Simulation summary

compound & system & theory & remark & result \\
\hline
hydroxylated α-cristobalite SiO2(101) (single silanols, 4.9 OH/nm²) & band of the antisymmetric Hf-Cl stretch of Cl bonded to Hf (one mode per cell) at the reacting site after the step Ge-O-H* + HfCl4 → Ge-O-HfCl3* + HCl (earlier: GeCl4 binds at O-H and loses Cl as HCl, then H2O replaces the grafted group's Cl with OH, releasing HCl (three times)), computational cell 1.6 nm² in area & DFT-PBEsol & the product may have lower forms & average length of the stretching bonds 2.420 angstrom \\
bare (110)-oriented Mo & band of the Mo-N stretch of NH2 bonded to Mo and N (mixed with the skeletal bend at NH bonded to two Mo and N; antisymmetric Mo-N stretch of NH bonded to two Mo and N; one mode per cell) at the reacting site after the step N2H4 → NHNH2* + H* (N2H4 dissociates at a bond to H), computational cell 1.1 nm² in area & DFT-PBEsol & the product may have lower forms & average length of the stretching bonds 2.252 angstrom \\
bare (111)-oriented Rh & band of the symmetric C-H stretch of CH3 bonded to three Rh (one mode per cell) at the reacting site after the step InMe3 → InMe2* + Me*, computational cell 1.0 nm² in area & r²SCAN+rVV10 & the product may have lower forms & average length of the stretching bonds 1.118 angstrom; bond-projected interatomic force constant in Cartesian coordinates 24.4 eV/Å² \\
amorphous InGaZnO4 with 6.9 OH per nm² & band of the antisymmetric W-F stretch of F bonded to W (the higher in wavenumber of 2 such; one mode per cell) at the reacting site before the step O-WF5* + H2O → O-WF4(OH)* + HF (earlier: WF6 binds at O-H and loses F as HF), 1.2 nm² cell & r²SCAN+rVV10 & one small patch, and a learned potential made the glass & average length of the stretching bonds 1.905 angstrom; bond-projected interatomic force constant in Cartesian coordinates 17.7 eV/Å² \\
bare (0001)-oriented Ru & band of the symmetric Ru-N stretch of N bonded to two C and two Ru (mixed with the motion of the slab's own bonds; one mode per cell) at the reacting site after the step SiMe3* → SiMe2* + Me* (earlier: SiMe3(NMe2) dissociates at its bond to NMe2), computational cell 1.0 nm² in area & r²SCAN+rVV10 & the product may have lower forms & average length of the stretching bonds 2.142 angstrom; bond-projected interatomic force constant in Cartesian coordinates 5.2 eV/Å²; fraction of the band's vibrational character from the assigned motion 37 % \\
H-terminated Si(100)-(2×1) (one H per dimer atom) & band of the antisymmetric Si-C stretch of CH3 bonded to Si (mixed with the rock of CH3 bonded to Si; 2 modes per cell) at the reacting site after the step Si-H* + SiMe3(NMe2) → Si-SiMe3* + HNMe2, computational cell 1.2 nm² in area & DFT-PBEsol & the product may have lower forms & average length of the stretching bonds 1.877 angstrom \\
germanium (100)-(2×1) surface with one SH group and one hydrogen atom per dimer and the groups lined up on one side of the row & band of the Hf-Cl stretch of Cl bonded to Hf (the higher in wavenumber of 2 such; one mode per cell) at the reacting site after the step S-H* + HfCl4 → S-HfCl3* + HCl, computational cell 1.3 nm² in area & DFT-PBEsol & the product may have lower forms & average length of the stretching bonds 2.291 angstrom \\
hydroxylated wurtzite ZnO(0001), with 5.6 bridging OH per nm² & band of the O-H stretch of weakly hydrogen-bonded OH bonded to three Zn (one mode per cell) at the reacting site after the step O-H* + SiMe3(NMe2) → O-SiMe3* + HNMe2, 1.1 nm² cell & rev-vdW-DF2 & the slab has an unscreened polarization field; the product may have lower forms & average length of the stretching bonds 0.972 angstrom \\